First-principles data

Formula & Space group & Method & Compression modulus [GPa] \\
\hline
Ca3HfZr2Bi6 & C2/m & PET-OMAD-S (machine-learned potential) & 54 \\
Ga4AlP3NSb & Cm & PET-MAD-S 1.6 (machine-learned potential) & 81 \\
Cd2Zn3Se2Te3 & R3m & GGA-PBEsol & 50 \\
Ti6PdSn & Pm-3 & r²SCAN & 132 \\
Cd6SeTe5 & R3 & MACE-MPA-0+D3(BJ) (machine-learned potential) & 39 \\
IrPdGe & P-62m & SevenNet-l3i5 (machine-learned potential) & 179 \\
Al5N2PAs2 & R3m & PET-OMat-S (machine-learned potential) & 89 \\
Ni4CdSb & C2/m & GGA-PBEsol & 165 \\
CaAgO2 & C2/m & BEEF-vdW & 87 \\
Sr3CaS2O2 & Cmmm & GGA-PBEsol & 65 \\
In5SnBiSb2Te & P1 & GGA-PBEsol & 38 \\
CsCdP & P-6m2 & PET-OMAD-S (machine-learned potential) & 25 \\